Computed values

Calculations on NiTa<sub>3</sub> in Pm-3m (in the unit cell of Mo<sub>3</sub>Ni) with DFT-LDA yield a DOS within ~0.2 eV of E<sub>F</sub> of 1.072 states/eV per atom, an average band velocity magnitude at E<sub>F</sub> of 4.163 10⁵ m/s and a maximum spin magnetic moment on a single atom of 0.000 μB.

With DFT (PBEsol), we obtain for MgZn3O4 in Cm a V/N of 11.9 Å³ per atom.

With DFT (PBEsol), we obtain for PtK<sub>2</sub>Br<sub>4</sub> in P4/mmm ((001) plane strained biaxially by -1%) a V/N of 32.7 Å³ per atom.

With PET-OMAD-S (machine-learned potential), we obtain for AlB2-type ScB<sub>2</sub> in P6/mmm (under an applied pressure of 10 GPa) (remark: without LO-TO splitting) an ω<sub>max</sub>(Γ) of 824 cm^-1.

Calculations on AsAlNP in Pmm2 with r2SCAN meta-GGA yield a DOS within ~0.2 eV of E<sub>F</sub> of 0.191 states/eV per atom, an average band velocity magnitude at E<sub>F</sub> of 6.317 10⁵ m/s, an unscreened plasma energy averaged over polarisation directions of 3.882 eV and an orientation-averaged ρλ product of 22.91 10⁻¹⁶ Ω m².

Calculations on rock-salt ZrN in Fm-3m with RPBE yield a DOS within ~0.4 eV of E<sub>F</sub> of 0.319 states/eV per atom.

Calculations on Mg<sub>3</sub>CaO<sub>4</sub> in Pm-3m with PET-OMAD-S (machine-learned potential) yield a V/N of 10.6 Å³ per atom.

With r2SCAN meta-GGA, we obtain for ZrInN2 in P4/mmm (remark: doubtful: it includes the strain energy of another functional's geometry) an energy relative to the composition-weighted average of ZrN and InN in their Fm-3m forms of 180.6 meV atom⁻¹.

Calculations on LuBSe<sub>3</sub> in R-3c with WC (remark: doubtful) yield an electron effective mass m* of 0.57 m_0.

With vdW-DF, we obtain for Ti2CuAg in P4/mmm a calculated bandgap energy of 0.00 eV.

Calculations on C15 Laves phase BaPd2 in Fd-3m with PET-OMAD-S (machine-learned potential) yield a VRH shear modulus G of 29.09 GPa, an aggregate Young's modulus Y (VRH) of 77.93 GPa, a stiffness matrix element C11 of 108.5 GPa, a stiffness matrix element C12 of 67.08 GPa, a stiffness matrix element C44 of 36.50 GPa and a Poisson's ratio from the Hill-averaged bulk and shear moduli of 0.339.

Calculations on Nb6InSn in Pm-3 with DFT (PBEsol) yield a V/N of 18.2 Å³ per atom.

Calculations on rhombohedral Al<sub>4</sub>C<sub>3</sub> ((0001) plane strained biaxially by +1%) with HSE06 hybrid DFT yield a calculated bandgap energy of 2.19 eV. In experiments on unstrained Al4C3 (R-3m), the band gap is 3.0 eV (approximate value).

Calculations on B2 RuSc with DFT (PBEsol) yield a DOS within ~0.2 eV of E<sub>F</sub> of 0.896 states/eV per atom, an average band velocity magnitude at E<sub>F</sub> of 5.321 10⁵ m/s, an unscreened plasma energy averaged over polarisation directions of 7.552 eV and an orientation-averaged ρλ product of 6.243 10⁻¹⁶ Ω m².

With DFT (PBEsol), we obtain for LiAg in P-6m2 a phonon-induced electrical resistivity parallel to the basal plane at room temperature of 5.471 μΩ·cm, a c-axis resistivity due to electron-phonon scattering at room temperature of 7.694 μΩ·cm, an electron-phonon coupling constant λ of 0.297 and an electronic mean free path ℓ at room temperature of 16.03 nm.

With r2SCAN meta-GGA, we obtain for CsCl-type LaMg a DOS within ~0.2 eV of E<sub>F</sub> of 1.012 states/eV per atom, an average band velocity magnitude at E<sub>F</sub> of 3.497 10⁵ m/s, an unscreened plasma energy averaged over polarisation directions of 3.559 eV and an orientation-averaged ρλ product of 16.10 10⁻¹⁶ Ω m².